First-principles data

triclinic HgZnC4N4Se4 [No. 1], neutral interstitial N, 28-atom cell, from the pure elements by DFT (PBEsol) (remark: doubtful: it relaxed to a cell whose proportions differ from the given one's by over 8%) -> defect formation energy 2.80 eV
In6GaP4As3 [Cm], neutral Li interstitial, 28-atom cell, from the pure elements by DFT (PBEsol) (remark: doubtful: it relaxed to a cell whose proportions differ from the given one's by over 8%) -> defect formation energy -0.09 eV
Pd4Au3Al [I4/mmm], neutral Au-on-Al antisite, 32-atom cell, from the pure elements by OFR2 (remark: doubtful: it includes the strain energy of another functional's geometry) -> defect formation energy 2.11 eV
CaZn3F8 [Cm], neutral F vacancy (site 4 of 8), 36-atom cell, from the pure elements by SevenNet-l3i5 (machine-learned potential) -> defect formation energy 4.18 eV
triclinic Sn7Ge3Si4 [No. 1], neutral Ge monovacancy (site 1 of 3), 42-atom cell, from the pure elements by HSE06 hybrid DFT (remark: doubtful: it includes the strain energy of another functional's geometry) -> defect formation energy 2.58 eV
Mg3ScPt12 [P4/mmm], neutral Mg-on-Pt antisite (site 5 of 5), 32-atom cell, from the pure elements by r²SCAN+SOC (remark: doubtful: it includes the strain energy of another functional's geometry) -> defect formation energy -1.06 eV
tetragonal HfTi5C3N3 [No. 99], neutral Hf monovacancy, 48-atom cell, from the pure elements by DFT (PBEsol) -> defect formation energy 6.36 eV
hexagonal Nb4InGaB2 [No. 187], neutral B monovacancy, 32-atom cell, from the pure elements by rev-vdW-DF2 (remark: doubtful: it includes the strain energy of another functional's geometry) -> defect formation energy 3.14 eV
monoclinic Hf5MnSb2 [No. 15], neutral Mn monovacancy, 32-atom cell, from the pure elements by SevenNet-l3i5 (machine-learned potential) -> defect formation energy 2.09 eV
monoclinic InAl3As3Sb [No. 5], neutral As monovacancy (next to 2 Al and 2 In), 48-atom cell, from the pure elements by DFT (PBEsol) (remark: doubtful) -> defect formation energy 2.80 eV
monoclinic RhPd3Ge4 [No. 6], neutral Ge monovacancy (site 2 of 4), 32-atom cell, from the pure elements by r2SCAN meta-GGA -> defect formation energy 1.69 eV
tetragonal LaRhSiN [No. 129], neutral La-on-Rh antisite defect, 32-atom cell, from the pure elements by r2SCAN meta-GGA -> defect formation energy 5.97 eV